Calculated properties

## clean monoclinic HfO2(-111) slab, C atom (in C12H10Co2O6; bonded to O, C and 2 Co) of reacted dicobalt hexacarbonyl tert-butylacetylene (rearranged), coverage 0.76 × 10¹⁴ cm⁻²
r2SCAN ΔSCF on r2SCAN+rVV10 geometries results
remark: its lab check passed, but had no case like this; other products may be lower; less sure, as electrons probably drifted into a level that the hole pulls down
C 1s BE (vs. E_vac of the adsorbate-free surface, one-point calibration to experiment): 291.85 eV

## amorphous ternary oxide containing indium and gallium in a mole ratio of 2 to 1, O atom (bonded to 4 In; 3.55 Å from the defect) at an O vacancy (charge +2; the missing O was bonded to 2 In and 1 Ga; nearest metals Ga at 1.9 Å, In at 2.5 Å, In at 2.8 Å, In at 3.2 Å and In at 3.6 Å)
LAK on r2SCAN geometries results
remark: such values missed their lab check; a learned potential made the glass; includes a lasting rearrangement of the glass
¹⁷O quadrupolar coupling constant C_Q: -1.81 MHz

## A-lanthanum sesquioxide, substitutional Fe impurity at the La site, net magnetization 7 μB (q = +2), 6 μB (q = +1)
DD-r2SCAN results
remark: the host also self-traps holes; such values missed their lab check
vertical transition energy for radiative hole capture, initial charge state +1: 0.07 eV
vertical hole photoionization energy of the defect in charge state +2: 2.48 eV

## baddeleyite (zirconium(IV) oxide), substitutional Ge impurity at the Zr site, direction-averaged value for charge-neutral defects
PBEsol (partly with r2SCAN force constants) + T-matrix and Boltzmann transport results
remark: the same calculation in r2SCAN missed its lab check; the host's anharmonic force constants fit less well than usual
defect concentration for a 10% reduction in lattice thermal conductivity at 300 K: 1.1e+20 cm⁻³

## silicon (100) (clean p(2×2) asymmetric-dimer starting surface, HCl uptake 6.8 nm⁻²), recoil ejection of H from the surface, 3.861 eV primary knock-on atom H, 1.87 Å deeper than the outermost atom, 1 H–Si bond to the slab, directed along the normal toward vacuum, 1.18 nm² cell, 0 K, one simulation
r2SCAN molecular dynamics results
height gained by the hydrogen atom after 50.95 fs: 3.51 Å

## RuAl (CsCl-type) Σ9[1-10](221) STGB with Ni on Ru sites, areal solute density 3.75 atoms/nm²
PBEsol + Landauer transport results
remark: the same calculation in r2SCAN missed its lab check on pure metals' clean boundaries; the solute hardly binds there; the solute's site lies off the boundary plane; may not be converged
excess specific resistance relative to the clean boundary: 0.424 fΩ m²
resistance–area product (RA): 1.24 fΩ m²
average probability of electron reflection: 63.2 %
area-normalized Landauer conductance: 0.5083 ×10¹⁵ S/m²

## amorphous ternary oxide containing gallium and zinc in a mole ratio of 1 to 1, O atom (bonded to 2 Ga and 2 Zn; 3.34 Å from the defect) at an O vacancy holding one H (charge +1; as H on metal; the missing O was bonded to 2 Ga and 1 Zn; nearest metals Zn at 1.9 Å, Ga at 2.0 Å, Ga at 3.1 Å, Zn at 3.3 Å and Zn at 3.5 Å)
HSE06 on r2SCAN geometries results
remark: such values missed their lab check; a learned potential made the glass; the sign means little, as η is near 1
¹⁷O quadrupolar coupling constant C_Q: -2.68 MHz

## the reaction CO* → C* + O* on Hf/N-terminated HfN(100)
harmonic transition-state theory on optB88-vdW//rev-vdW-DF2 results
remark: the same calculation in rev-vdW-DF2 missed its lab check on barriers; the barrier may be too low, as DFT didn't follow the whole path
log10 k_fwd (s⁻¹) at 200 °C: 2.9
log10 k_fwd (s⁻¹) at 300 °C: 4.3
log10 k_fwd (s⁻¹) at 400 °C: 5.4
log10(k_rev/s⁻¹) at 300 °C, per site at unit coverages: 2.7
log10 of the reaction probability per gas-surface collision at 300 °C: -0.8